{"formula": "amorphous InGaZnO4 (a-InGaZnO4)", "case": "O atom (bonded to 2 In and 1 Ga at 1.83 to 2.21 Å), defect-free, quenched sample 8", "xc": "r2SCAN with semicore states", "remark": "such values missed their lab check; a learned potential made the glass", "quadrupole coupling C_Q of ¹⁷O [MHz]": -5.01}